crystal & case & method & remark & isotropic ²⁷Al hyperfine coupling a [MHz] & axial ²⁷Al hyperfine coupling b (A∥ = a + 2b) [MHz] \\
\hline
2H-aluminum nitride & Y–Zr defect pair ($\mathrm{Y_{Al}}$–$\mathrm{Zr_{Al}}$), charge 0, spin 1/2, about Cs symmetry, nucleus: Al with 4 N at 1.84 to 1.90 Å, 5.59 Å from the atom with the most spin, mean of 2 alike & DD-PBE0 on HSE06 geometries & rough, as it's sensitive to the k-mesh; the isotropic part lacks core polarization & 4.08 & 0.25 \\